Calculated properties

[B3LYP] ScInN2 [Cm]: calculated bandgap = 2.46 eV
[r2SCAN meta-GGA] RhSbS [#31], in the unit cell of RhAsS: calculated bandgap = 0.25 eV